Computed values

## Zr₈C₄O (space group P4̄m2, no. 115)
r²SCAN results
calculated density: 6.40 g/cm3
E_compound − E_competing phases: 73 meV atom⁻¹
E_coh: 7.13 eV/atom
DOS at the Fermi level: 0.42 per eV per atom

## orthorhombic manganese germanium nitride, B interstitial defect
r²SCAN results
ΔM_tot of the cell on adding one B atom: 1 Bohr magnetons

## Zr₅Al₆ (space group Cmmm, no. 65), ion: Al, by: vacancy, directions: 1
r2SCAN (on a learned potential's structures, which DFT didn't relax again where its forces were small, with any size correction from that potential's own relaxations) results
Al vacancy migration barrier along the lowest-energy path: 0.83 eV

## LiCu₂PS₄ (space group Pmn2₁, no. 31)
r²SCAN results
elastic shear modulus: 29 GPa
E-modulus: 75 GPa

## FeBeB (space group Pnma, no. 62)
r²SCAN results
net magnetization: 0.00 μB/atom

## PrPt₂Zn₄ (201) surface (space group P4₂/mnm, no. 136)
r²SCAN results
E_surf: 1.27 J/m2

## Sc₂PdGe (space group Fm3̄m, no. 225)
r²SCAN results
net magnetization: 0.00 μB/atom

## NaCl-type yttrium monobismuthide
r2SCAN+rVV10 results
elastic shear modulus: 37 GPa
E-modulus: 92 GPa